Simulation summary

transition-state theory on r2SCAN+rVV10 predicts that the reaction O-AlMe(OiPr)* + O3 → O-Al(OiPr)(CH2-OOOH)* (oxidant's insertion; following O-H* + AlMe2(OiPr) → O-AlMe(OiPr)* + CH4; the grafted Al is bonded to one O and one OH of the surface) on α-cristobalite SiO2(101) with 4.9 single Si-OH groups per nm² (1.63 nm² cell) (remark: not checked against measurements; one determinant describes ozone poorly) has a log10 of the rate of crossing the barrier in s⁻¹ (from the gas at 1 Torr, per free site, 100 °C) of 1.3, a log10 of the rate of crossing the barrier in s⁻¹ (from the gas at 1 Torr, per free site, 200 °C) of 1.4, a log10 of the rate of crossing the barrier in s⁻¹ (from the gas at 1 Torr, per free site, 300 °C) of 1.5, a log10 of the rate of crossing the barrier in s⁻¹ (from the gas at 1 Torr, per free site, 400 °C) of 1.6, a log10 of the rate constant of crossing the barrier in s⁻¹ (from the adsorbed state, 100 °C) of 6.5 and a log10 of the rate constant of crossing the barrier in s⁻¹ (from the adsorbed state, 200 °C) of 7.7.

transition-state theory on HSE06-D3(BJ)//r2SCAN+rVV10 with a ωB97M-V cluster correction gives the reaction Si2H6(g) → Si2H5* + H* (dissociative adsorption) at two bonded surface atoms (bare Si and bare Si) on H-terminated Si(110) except at the reaction site (1.25 nm² cell) (remark: r2SCAN+rVV10 missed its lab check on barriers) a log10 of the rate of crossing the barrier in s⁻¹ (from the gas at 1 Torr, per free site, 400 °C) of 2.1, a log10 of the rate of crossing the barrier in s⁻¹ (from the gas at 1 Torr, per free site, 600 °C) of 2.0, a log10 of the rate of crossing the barrier in s⁻¹ (from the gas at 1 Torr, per free site, 800 °C) of 2.0, a log10 of the rate of crossing the barrier in s⁻¹ (from the gas at 1 Torr, per free site, 1000 °C) of 2.0, a log10 of the rate constant of crossing the barrier in s⁻¹ (from the adsorbed state, 400 °C) of 9.2 and a log10 of the rate constant of crossing the barrier in s⁻¹ (from the adsorbed state, 600 °C) of 9.9.